Simulation summary

Crystal	Space group	System	Method	Remark	Result
CaZnO2	P4/mmm	-	optB88-vdW+U	-	D(E) averaged from about 0.2 eV below to about 0.2 eV above E_F 0.025 states/eV per atom
Ga2Al2Te5Se	P1	-	PBEsol	-	K_0 26 GPa
Cs2SeI4	I4/mmm	-	SevenNet-0 (machine-learned potential)	without LO-TO splitting	highest-frequency Γ mode without LO–TO splitting 139 cm^-1
In6PSb5	C222	pressurized to 1.5 GPa	HSE06	-	calculated band-gap energy 0.5 eV
CaIn2PbBr6	R3	-	PBEsol	-	calculated band-gap energy 2.8 eV
Ag3SO4F	P-43m	pressurized to 4 GPa	HSE06	-	volume 14 Å³/atom
MgIrNi2C	P4/mmm	-	PBEsol	doubtful: two programs disagree under PBEsol; without LO-TO splitting	highest-frequency Γ mode without LO–TO splitting 665 cm^-1
Mg3Y3AuSi2	P-62m	-	PBEsol	doubtful	electron-phonon resistivity at 300 K 49 uOhm cm